crystal; case; method; remark; result
reaction Al(acac)(CH3)* → Al(CH3)* + acac* on Al-terminated θ-CuAl2(001); acac: acetylacetonate; harmonic transition-state theory on optB88-vdW//rev-vdW-DF2; "the same calculation in rev-vdW-DF2 missed its lab check on barriers; the surface itself rearranges"; "log10 of the forward rate constant in s⁻¹ (200 °C) 0.4; log10 of the forward rate constant in s⁻¹ (300 °C) 2.7; log10 of the forward rate constant in s⁻¹ (400 °C) 4.3; log10 of the backward rate constant in s⁻¹ (300 °C, per site at unit coverages) 6.7"
rock-salt MgO with 2 Be for Mg in 16 formula units; one quasi-random cell, (001) film at 0% biaxial strain, space group Cm; DFT (PBEsol); not checked against measurements; "strain energy relative to the stress-free cell 0.0 meV per formula unit; mean in-plane stress (positive if tensile) 0.0 GPa"
gas-phase dissociative ionization e⁻ + GaH(OMe)2 → GaH(OMe) + OCH3⁺ (rearranged) + 2 e⁻; -; CCSD(T)//ωB97X-D3(BJ); not checked against measurements; thermochemical threshold energy at 0 K 11.15 eV
lone Ru adatom on the Ta-alloyed Cu(111) surface, with Ta in 25% of top-layer sites; -; r²SCAN+rVV10; "not checked against measurements; the adatom is metastable, as it's lower once it enters or rearranges the surface; it may sink or react before it hops; the added element's arrangement is assumed"; "hopping diffusion barrier in the easiest direction 0.400 eV; barrier for exchange with a surface atom 0.385 eV"